Within LAK on r2SCAN geometries, an O atom (bonded to 2 In and 2 Ga; 3.96 Å from the defect) at interstitial H (charge +1; as a hydroxyl; nearest metals Ga at 2.4 Å, In at 2.5 Å, In at 2.7 Å, In at 2.9 Å and In at 3.0 Å) in amorphous InGaZnO4 (remark: such values missed their lab check; a learned potential made the glass) is found to have a quadrupole coupling C_Q of ¹⁷O of 1.96 MHz.